Computed values

V2MgK2O7 (P-42_1m, No. 113) / r²SCAN+U / magnetic moment 0.00 μB/atom
PtV3N (Pm-3m, No. 221) / r²SCAN, for the best-conducting or the mean polarisation (remark: above a zero of ε1 at 0.17 eV that is too damped to count) / energy of the lowest plasmon for the best-conducting or the mean polarisation 11.65 eV
Sr4BeSi3B2O14 (P1) / r²SCAN / formation energy -3.08 eV/atom
GaCdPS (R3m, No. 160) / r²SCANh / formation energy -0.66 eV/atom
Al4Ru2FeSi (P4/mmm, No. 123), (110) facet / r²SCAN / work function 4.64 eV
BiSc4S2 (Cmcm, No. 63) / G0W0 from r²SCAN / lifetime of electrons at 2 eV by G0W0 3.6 fs / inelastic mean free path of electrons at 2 eV by G0W0 0.6 nm / inelastic mean free path of electrons at 5 eV by G0W0 0.3 nm / lifetime of holes at 2 eV by G0W0 5.8 fs / inelastic mean free path of holes at 2 eV by G0W0 4.4 nm
rock-salt silver(I) chloride (Fm-3m, No. 225) / r²SCAN+rVV10 / bulk modulus 56 GPa [observed: bulk modulus 44.03 GPa (rock salt, single crystal, 300 K, adiabatic, ultrasonic pulse)]
Th2Y2N3 (R-3m, No. 166) / r²SCAN / formation energy -1.51 eV/atom
Rb2PbO3 (Cmc21) / HSE06+D3 / theoretical least direct gap 2.92 eV / density 6.05 g/cm³ / energy above competing phases -41 meV/atom [observed: Rb2PbO3 (Pnma): density 5.69 g/cm³ (directly measured, not X-ray density)]
Th3GaN5 (P4/ncc, No. 130) / r²SCANh / theoretical least direct gap 3.09 eV / theoretical band gap with spin-orbit coupling 3.02 eV / density 10.32 g/cm³ / energy above competing phases 54 meV/atom
Ga2CaSi2As2 (R-3m, No. 166) / HSE06 / theoretical band gap 0.75 eV
chalcopyrite ZnSnN2 (I-42d) / r²SCAN / bulk modulus 152 GPa
Cu2DySi2 (I4/mmm, No. 139) / r²SCAN / density 7.42 g/cm³ / energy above competing phases -122 meV/atom / states at Fermi level 0.23 per eV per atom
AlY2LiB8 (Amm2, No. 38), (120) facet / PBEsol / surface energy 2.15 J/m2
Co3ZnS4 (P3m1, No. 156) / r²SCAN / bulk modulus 74 GPa
MoNbSi4 (P4/mmm, No. 123) / r²SCAN / resistivity at 300 K of a square wire 8 nm wide in r2SCAN 32.8 μΩ cm
Sc4Ca6Li2O11 (R-3m, No. 166) / r²SCAN (remark: the magnetic order is undecided) / largest atomic moment 0.10 μB / magnetisation 0.04 T / size of the spin polarisation at Fermi level 3 %
In2KCsSb8 (C2, No. 5) / r²SCAN's bands fitted to HSE06's (with spin-orbit coupling) / band gap of the bands used, in HSE06 with spin-orbit coupling 1.46 eV
AuCa2P (R-3m, No. 166) / HSE06 / magnetic moment 0.00 μB/atom
Zr5In3B (P63/mcm) / PBEsol / density 7.49 g/cm³ / energy above competing phases 3 meV/atom / states at Fermi level 0.65 per eV per atom
Sr3Li2Ge3 (Cmcm, No. 63), (112) facet / r²SCAN+rVV10 / work function 2.41 eV
GaOsMn2 (F-43m, No. 216) / OFR2 / largest atomic moment 2.90 μB / magnetisation 0.23 T / size of the spin polarisation at Fermi level 96 % / lead of parallel spins over the best other order -92 meV per magnetic atom
VMnO3 (Cc, No. 9) / r²SCAN+U / bulk modulus 173 GPa
β-platinum diiodide / perturbation theory (r²SCAN) / electronic permittivity, as AMSET was given it 7.4